According to MACE-MPA-0 (machine-learned potential), Li6BiSbO8 (space group No. 3) (remark: without LO-TO splitting) has a highest Γ-point phonon frequency of 644 cm^-1.

At the r²SCAN level, ordered Al0.75In0.25 (space group No. 139) (remark: without LO-TO splitting) shows a highest Γ-point phonon frequency of 265 cm^-1.

At the SevenNet-l3i5+D3(BJ) (machine-learned potential) level, TlGaSSe (space group P-6m2) (remark: doubtful: it relaxed to a cell whose proportions differ from the given one's by over 8%; without LO-TO splitting) shows a highest Γ-point phonon frequency of 268 cm^-1.

According to PBEsol, AlGaB2N4 (space group No. 111) (remark: without LO-TO splitting) has a highest Γ-point phonon frequency of 939 cm^-1.

At the PBEsol level, K5CuSb2 (space group No. 166) (remark: without LO-TO splitting) shows a highest Γ-point phonon frequency of 245 cm^-1.

At the EAM (force field) level, L12 Cu3Ag (under biaxial strain of +1% in the (001) plane) (remark: without LO-TO splitting) shows a highest Γ-point phonon frequency of 233 cm^-1.

According to PET-OMAD-S (machine-learned potential), Pb3VN3 (space group Cmcm) (remark: without LO-TO splitting) has a highest Γ-point phonon frequency of 708 cm^-1.

According to PBEsol, TiN (remark: without LO-TO splitting) has a highest Γ-point phonon frequency of 537 cm^-1.